In0.3125Al0.6875As/GaAs0.5625Sb0.4375 on AlP0.5Sb0.5(001) by HSE06 with spin–orbit coupling -> electron barrier from the first layer into the second -0.319 eV, hole barrier from the first layer into the second -0.752 eV, calculated first layer's gap 1.851 eV, calculated second layer's gap 0.781 eV
In0.125Ga0.875As/Al0.6875Ga0.3125As on GaAs(001) by HSE06 with spin–orbit coupling -> electron barrier from the first layer into the second 0.417 eV, hole barrier from the first layer into the second 0.448 eV, calculated first layer's gap 1.089 eV, calculated second layer's gap 1.954 eV
PbHf0.25Ge0.75O3/NaNb0.25Sb0.75O3 interface (substrate: PbHf0.25Ge0.75O3(001)) by a dielectric-dependent hybrid with spin–orbit coupling (remark: this method failed a lab check: barrier for electrons) -> electron barrier from the first layer into the second -0.250 eV
AlSb/In0.6875Al0.3125As on InAs(001) by HSE06 with spin–orbit coupling -> electron barrier from the first layer into the second -0.972 eV, hole barrier from the first layer into the second 0.302 eV, calculated first layer's gap 1.419 eV, calculated second layer's gap 0.749 eV
potassium niobate/calcium stannate interface (substrate: KNbO3(001)) by a dielectric-dependent hybrid with spin–orbit coupling (remark: this method failed a lab check: barrier for electrons) -> electron barrier from the first layer into the second 1.098 eV
germanium/Si0.4375Ge0.53125Sn0.03125 interface (substrate: Ge(110)) by HSE06 with spin–orbit coupling -> electron barrier from the first layer into the second -0.079 eV, hole barrier from the first layer into the second 0.266 eV, calculated first layer's gap 0.716 eV, calculated second layer's gap 0.904 eV
AlGaAs (Al fraction 0.3125)/InAlAs (In fraction 0.125) interface (substrate: GaAs(001)) by HSE06 with spin–orbit coupling -> electron barrier from the first layer into the second -0.110 eV, hole barrier from the first layer into the second 0.261 eV, calculated first layer's gap 1.718 eV, calculated second layer's gap 1.869 eV
CdTe/CdSe0.375Te0.625 on CdTe(001) by HSE06 with spin–orbit coupling -> electron barrier from the first layer into the second -0.311 eV, hole barrier from the first layer into the second 0.105 eV, calculated first layer's gap 1.266 eV, calculated second layer's gap 1.061 eV
Ba0.5Pb0.5TiO3/barium titanate interface (substrate: BaTiO3(001)) by a dielectric-dependent hybrid with spin–orbit coupling (remark: this method failed a lab check: barrier for electrons) -> electron barrier from the first layer into the second -0.017 eV
indium arsenide/In0.375Al0.625As0.125Sb0.875 interface (substrate: GaSb(001)) by HSE06 with spin–orbit coupling -> electron barrier from the first layer into the second 1.358 eV, hole barrier from the first layer into the second -0.391 eV, calculated first layer's gap 0.263 eV, calculated second layer's gap 1.230 eV
Al0.25Ga0.75P0.1875Sb0.8125/aluminum antimonide interface (substrate: GaSb(001)) by HSE06 with spin–orbit coupling -> electron barrier from the first layer into the second 0.375 eV, hole barrier from the first layer into the second 0.282 eV, calculated first layer's gap 0.799 eV, calculated second layer's gap 1.456 eV
GaAsP (P fraction 0.3125)/InGaP (In fraction 0.5625) interface (substrate: GaAs(001)) by HSE06 with spin–orbit coupling -> electron barrier from the first layer into the second -0.060 eV, hole barrier from the first layer into the second 0.345 eV, calculated first layer's gap 1.550 eV, calculated second layer's gap 1.835 eV
germanium/InAlP (In fraction 0.375) interface (substrate: Ge(110)) by HSE06 with spin–orbit coupling (remark: this method failed a lab check: barrier for electrons) -> electron barrier from the first layer into the second 0.090 eV
gallium antimonide/In0.875Ga0.125As0.8125Sb0.1875 interface (substrate: GaSb(001)) by HSE06 with spin–orbit coupling -> electron barrier from the first layer into the second -0.837 eV, hole barrier from the first layer into the second 0.395 eV, calculated first layer's gap 0.589 eV, calculated second layer's gap 0.147 eV
InP/In0.625Ga0.375As0.5P0.5 on InP(001) by HSE06 with spin–orbit coupling -> electron barrier from the first layer into the second -0.126 eV, hole barrier from the first layer into the second -0.278 eV, calculated first layer's gap 1.384 eV, calculated second layer's gap 0.980 eV
AlGaP (Al fraction 0.25)/aluminum phosphide interface (substrate: AlP(110)) by HSE06 with spin–orbit coupling -> electron barrier from the first layer into the second -0.448 eV, hole barrier from the first layer into the second 0.471 eV, calculated first layer's gap 2.227 eV, calculated second layer's gap 2.250 eV
Al0.0625Ga0.9375N/In0.0625Al0.9375N on GaN(0001) by HSE06 with spin–orbit coupling -> electron barrier from the first layer into the second 0.897 eV, calculated first layer's gap 3.346 eV, calculated second layer's gap 4.718 eV
ZnCdTe (Zn fraction 0.3125)/CdSeTe (Te fraction 0.625) interface (substrate: CdTe(001)) by HSE06 with spin–orbit coupling -> electron barrier from the first layer into the second -0.385 eV, hole barrier from the first layer into the second 0.158 eV, calculated first layer's gap 1.288 eV, calculated second layer's gap 1.061 eV
indium arsenide/In0.125Al0.0625Ga0.8125Sb interface (substrate: InAs(001)) by HSE06 with spin–orbit coupling -> electron barrier from the first layer into the second 0.890 eV, hole barrier from the first layer into the second -0.635 eV, calculated first layer's gap 0.300 eV, calculated second layer's gap 0.555 eV
In0.0625Ga0.9375Sb/AlSb on GaSb(001) by HSE06 with spin–orbit coupling -> electron barrier from the first layer into the second 0.491 eV, hole barrier from the first layer into the second 0.466 eV, calculated first layer's gap 0.499 eV, calculated second layer's gap 1.456 eV
GaP0.0625Sb0.9375/In0.9375Al0.0625As0.875P0.125 on GaSb(001) by HSE06 with spin–orbit coupling -> electron barrier from the first layer into the second -0.669 eV, hole barrier from the first layer into the second 0.580 eV, calculated first layer's gap 0.529 eV, calculated second layer's gap 0.440 eV
aluminum arsenide/In0.1875Al0.0625Ga0.75As interface (substrate: In0.1875Al0.8125P(110)) by HSE06 with spin–orbit coupling -> electron barrier from the first layer into the second 0.122 eV, hole barrier from the first layer into the second -0.629 eV, calculated first layer's gap 1.692 eV, calculated second layer's gap 1.185 eV
Si0.71875Ge0.28125/Si0.40625Ge0.59375 on Si(001) by HSE06 with spin–orbit coupling -> electron barrier from the first layer into the second 0.124 eV, hole barrier from the first layer into the second -0.325 eV, calculated first layer's gap 0.915 eV, calculated second layer's gap 0.713 eV
InPSb (Sb fraction 0.5625)/In0.6875Al0.3125As0.1875Sb0.8125 interface (substrate: InP0.4375Sb0.5625(001)) by HSE06 with spin–orbit coupling -> electron barrier from the first layer into the second 0.350 eV, hole barrier from the first layer into the second -0.156 eV, calculated first layer's gap 0.369 eV, calculated second layer's gap 0.563 eV